Simulation summary

Formula & Symmetry & Functional & Result \\
\hline
rhombohedral Mg$_{4}$Rh$_{2}$IrAu & R-3m, No. 166 & SevenNet-0 (machine-learned potential) & lowest optical phonon at the zone centre (negative if imaginary) 54.48 cm⁻¹ \\
tetragonal Ba$_{6}$SiGeO$_{2}$ & P4/mmm, No. 123 & DFT-HSE06 & lowest optical phonon at the zone centre (negative if imaginary) 27.16 cm⁻¹ \\
rhombohedral Rb$_{2}$FeSe$_{2}$O$_{6}$ & R-3m, No. 166 & MACE-MPA-0 (machine-learned potential) & lowest optical phonon at the zone centre (negative if imaginary) 58.16 cm⁻¹ \\
BaSrAu3Pb4As & Pmm2 & SevenNet-0 (machine-learned potential) & lowest optical phonon at the zone centre (negative if imaginary) -27.99 cm⁻¹ \\
orthorhombic TaMo$_{6}$ & Fmmm, No. 69 & EAM (force field) & lowest optical phonon at the zone centre (negative if imaginary) 60.53 cm⁻¹ \\
trigonal RbMgIrCl$_{6}$ & P312, No. 149 & DFT-r2SCAN & lowest optical phonon at the zone centre (negative if imaginary) 57.27 cm⁻¹; onset of strong absorption (10 per μm) 4.382 eV; reflectance at 589 nm 9.565 %; refractive index at 589 nm 1.895; extinction coefficient at 589 nm 0.000; refractive index at 193 nm 1.807 \\
triclinic C$_{8}$H$_{9}$NSe & P-1, No. 2 & rVV10 & lowest optical phonon at the zone centre (negative if imaginary) 47.02 cm⁻¹ \\
tetragonal Ti$_{3}$NP & I4/mcm, No. 140 & DFT-PBEsol & lowest optical phonon at the zone centre (negative if imaginary) -61.19 cm⁻¹ \\